Computed values

With HSE06 hybrid DFT, we obtain for CrGeO4(100) (I4_1md, No. 109) (slab thickness = 9.3 Å) (remark: doubtful: it includes the strain energy of another functional's geometry) a specific surface energy of 0.9 J/m^2.